Calculated properties

formula	space group	case	theory	Sb isomer shift relative to InSb [mm/s]	electric quadrupole interaction parameter eQV_zz for antimony [mm/s]	electric field gradient (EFG) Vzz at antimony nuclei [×10²¹ V/m²]	Sb quadrupolar asymmetry parameter ηQ
Cs2Sc2Sb2O7	P-3m1	121Sb Mössbauer spectrum	DFT-r2SCAN	-1.01	14.52	-33.1	0.00
Zr10GaSb6	P-31m	121Sb Mössbauer spectrum	DFT-r2SCAN	2.01	-3.44	7.84	0.78